Simulation summary

Within AM05, cubic ZrN ([001]–[110] shear strain: +4.5%) (remark: without LO-TO splitting) is found to have a maximum zone-center phonon frequency (no LO-TO splitting) of 495 cm^-1.

Within r²SCAN, NaK₃N₄Cl₂ in Cm (remark: without LO-TO splitting) is found to have a maximum zone-center phonon frequency (no LO-TO splitting) of 1928 cm^-1.